DFT results

| crystal | symmetry | case | theory | volume [Å³ per atom] |
|---|---|---|---|---|
| ordered Sn$_{0.125}$Si$_{0.875}$ | #146 | - | r²SCAN | 20 |
| GaAlSb2 | Pm | -1.6% uniaxial strain along [010] | CHGNet 0.3.0 (machine-learned potential) | 30 |
| BaSrNiAsO$_6$ | #216 | +1% uniaxial strain along [001] | PET-MAD-S 1.6 (machine-learned potential) | 12 |
| ordered Ge$_{0.5}$Sn$_{0.5}$O$_2$ | #47 | - | GGA-PBE | 11 |